Calculated properties

a hexagonal manganese antimonide(11-20) slab [P63/mmc] (8.0 Å thick) was studied in GGA-PBE (remark: doubtful: it includes the strain energy of another functional's geometry), where its surface energy per unit area equals 0.86 J/m2. Within GGA-PBEsol, a monoclinic magnesium metasilicate(001) slab [C2/m] (5.5 Å thick) is found to have a surface energy per unit area of 1.31 J/m2. Within PET-MAD-S 1.6 (machine-learned potential), the (110) surface of cubic SrF2 [Fm-3m] (10.4 Å film) is found to have a surface energy per unit area of 0.66 J/m2. Experiment gives SrF2 (fluorite, Fm-3m) a surface energy of 0.356 J/m² (controlled cleavage). Within PET-OMat-S (machine-learned potential), a hexagonal MnCo(11-20) slab [P-6m2] (3.7 Å thick) is found to have a surface energy per unit area of 2.80 J/m2. a dhcp silver(0001) slab (11.8 Å thick) was studied in PBE+rVV10L, where its surface energy per unit area equals 1.00 J/m2. Measurements on Ag (Fm-3m) find a mean surface energy of 1.14 J/m² (crystal-vapor). Within DFT-LDA, a rhombohedral KO3Br(11-20) slab [R3m] (17.8 Å thick) (remark: doubtful: it includes the strain energy of another functional's geometry) is found to have a surface energy per unit area of 0.26 J/m2. Within GGA-PBE, a B2 ruthenium aluminide(110) slab [Pm-3m] (17.0 Å thick) is found to have a surface energy per unit area of 2.27 J/m2. a beta-silicon nitride(0001) slab (4.4 Å thick) was studied in SevenNet-0 (machine-learned potential), where its surface energy per unit area equals 2.73 J/m2. In experiments on Si3N4 (phase not stated), the mean surface energy is 1.8 J/m² (clean powder surface). a CuPt-ordered InAs0.5Sb0.5(11-20) slab (6.7 Å thick) was studied in r²SCAN (remark: doubtful: it includes the strain energy of another functional's geometry), where its surface energy per unit area equals 0.50 J/m2. a bcc gold(110) slab (6.9 Å thick) was studied in GGA-PBEsol, where its surface energy per unit area equals 1.04 J/m2. When Au (fcc, Fm-3m) is measured, the mean surface energy is 1.4 J/m². Within BLYP, the (100) surface of Ni2CuSn [Ama2] (4.2 Å film) (remark: doubtful: it includes the strain energy of another functional's geometry) is found to have a surface energy per unit area of 0.36 J/m2. Within GGA-PBE, a tetragonal Ca2Au2Pb(100) slab [P4/mbm] (11.7 Å thick) is found to have a surface energy per unit area of 0.91 J/m2. Within GGA-PBE, a bcc iron(111) slab [Im-3m] (4.1 Å thick) is found to have a surface energy per unit area of 2.66 J/m2. Experimentally, Fe (Im-3m) has a mean surface energy of 1.95 J/m² (in ultra high vacuum or helium). The (110) surface of ZrCrRu2 [P4/mmm] (4.5 Å film) was studied in RPBE (remark: doubtful: it includes the strain energy of another functional's geometry), where its surface energy per unit area equals 1.82 J/m2. Within GGA-PBEsol, a trigonal ordered Cd0.5Zn0.5Se(11-20) slab [P3m1] (8.3 Å thick) is found to have a surface energy per unit area of 0.28 J/m2. a monoclinic BaPSe3(010) slab [P21/c] (8.1 Å thick) was studied in MACE-MPA-0 (machine-learned potential), where its surface energy per unit area equals 0.33 J/m2. a monoclinic TeSe(100) slab [C2] (5.6 Å thick) was studied in GGA-PBE (remark: doubtful: it includes the strain energy of another functional's geometry), where its surface energy per unit area equals 0.30 J/m2. Within GGA-PBEsol, a hexagonal AlV(11-20) slab [P-6m2] (6.8 Å thick) is found to have a surface energy per unit area of 2.15 J/m2. Within GGA-PBE, an orthorhombic TaW2(001) slab [Fmmm] (13.5 Å thick) (remark: doubtful: it includes the strain energy of another functional's geometry) is found to have a surface energy per unit area of 3.13 J/m2. Within revPBE+D3, the (110) surface of NaH [Fm-3m] (5.1 Å film) (remark: doubtful: it includes the strain energy of another functional's geometry) is found to have a surface energy per unit area of 0.77 J/m2. a tetragonal GaPSe4(100) slab [I-4] (6.0 Å thick) was studied in PET-OMat-S (machine-learned potential), where its surface energy per unit area equals 0.25 J/m2. a monoclinic silica(010) slab [Cc] (13.2 Å thick) was studied in Vashishta (force field), where its surface energy per unit area equals 0.21 J/m2. Measurements on SiO2 (phase not stated) find a mean surface energy of 0.307 J/m² (silica). a beta-gallium oxide(100) slab (6.0 Å thick) was studied in GGA-PBE (remark: doubtful: it includes the strain energy of another functional's geometry), where its surface energy per unit area equals 0.39 J/m2. a trigonal CoCuSn2(10-10) slab [P-3m1] (3.4 Å thick) was studied in RPBE (remark: doubtful: it includes the strain energy of another functional's geometry), where its surface energy per unit area equals 1.01 J/m2.